{"compound": "Cs2La2SSe3", "space_group": "P3m1", "method": "PET-OMat-S (machine-learned potential)", "shear modulus (Hill average) [GPa]": 17.31, "Young's modulus (Hill average) [GPa]": 43.85, "elastic constant C11 [GPa]": 57.05, "elastic constant C12 [GPa]": 20.64, "elastic constant C13 [GPa]": 18.39, "elastic constant C33 [GPa]": 53.17}
{"compound": "rhombohedral BaF₁₂Sn₂Sr", "space_group": "No. 166", "method": "PET-MAD-S 1.6 (machine-learned potential)", "shear modulus (Hill average) [GPa]": 20.48, "Young's modulus (Hill average) [GPa]": 55.10, "elastic constant C11 [GPa]": 86.68, "elastic constant C12 [GPa]": 54.99, "elastic constant C13 [GPa]": 32.58, "elastic constant C33 [GPa]": 121.7}
{"compound": "trigonal F₆Na₂Te", "space_group": "No. 149", "method": "WC", "shear modulus (Hill average) [GPa]": 12.91, "Young's modulus (Hill average) [GPa]": 33.50, "elastic constant C11 [GPa]": 53.91, "elastic constant C12 [GPa]": 26.53, "elastic constant C13 [GPa]": 19.22, "elastic constant C33 [GPa]": 28.33}
{"compound": "monoclinic Ga₂Ge₄La₃", "space_group": "No. 12", "method": "PET-MAD-S 1.6 (machine-learned potential)", "shear modulus (Hill average) [GPa]": 29.59, "Young's modulus (Hill average) [GPa]": 75.68, "Poisson's ratio (Hill average)": 0.279, "longitudinal speed of sound in a polycrystal [km/s]": 3.833, "transverse speed of sound in a polycrystal [km/s]": 2.123, "elastic Debye temperature [K]": 244.8}
{"compound": "hexagonal Ag₆La₂Sr", "space_group": "No. 191", "method": "PET-OMAD-S (machine-learned potential)", "remark": "doubtful: it relaxed to a cell whose proportions differ from the given one's by over 8%", "shear modulus (Hill average) [GPa]": 18.85, "Young's modulus (Hill average) [GPa]": 50.38, "elastic constant C11 [GPa]": 101.9, "elastic constant C12 [GPa]": 61.02, "elastic constant C13 [GPa]": 38.22, "elastic constant C33 [GPa]": 45.16}
{"compound": "trigonal As₂K₅Rb", "space_group": "No. 156", "method": "PET-OMAD-S (machine-learned potential)", "shear modulus (Hill average) [GPa]": 6.12, "Young's modulus (Hill average) [GPa]": 15.81, "elastic constant C11 [GPa]": 22.11, "elastic constant C12 [GPa]": 11.37, "elastic constant C13 [GPa]": 4.94, "elastic constant C33 [GPa]": 27.31}
{"compound": "orthorhombic Al₃Ga₂N₅", "space_group": "No. 44", "method": "r2SCAN", "shear modulus (Hill average) [GPa]": 123.9, "Young's modulus (Hill average) [GPa]": 309.7, "Poisson's ratio (Hill average)": 0.250, "Vickers hardness (empirical estimate) [GPa]": 18.71, "longitudinal speed of sound in a polycrystal [km/s]": 9.125, "transverse speed of sound in a polycrystal [km/s]": 5.269}
{"compound": "orthorhombic GdGePd₂Si", "space_group": "No. 63", "method": "SevenNet-0 (machine-learned potential)", "shear modulus (Hill average) [GPa]": 28.52, "Young's modulus (Hill average) [GPa]": 79.12, "highest zone-centre vibration of the computed cell [cm⁻¹]": 329.1, "energy of mixing from GdPd2Si2 and GdPd2Ge2 in the I4/mmm structure [meV/atom]": -18.19, "Poisson's ratio (Hill average)": 0.387, "longitudinal speed of sound in a polycrystal [km/s]": 4.242}